HSE06 run on Nb3WMo2 (Imma) (remark: doubtful: it includes the strain energy of another functional's geometry) finished: energy of formation = -0.10 eV per atom
PBEsol run on Fe2CoPt3 (Cmmm) finished: energy of formation = -0.16 eV per atom